{"formula": "Ti9N10", "sg": "Cmmm", "xc": "DFT (r2SCAN)", "shear modulus [GPa]": 189, "Young's modulus [GPa]": 461}